RPBE//r2SCAN+rVV10 run on clean GaAs(110), reaction Sb (adatom) + As (top layer) → Sb (top layer) + As (adatom) (incorporation of an adatom), 1.35 nm² cell (remark: not checked against measurements) finished: reaction energy for incorporation (negative = exothermic) = 0.46 eV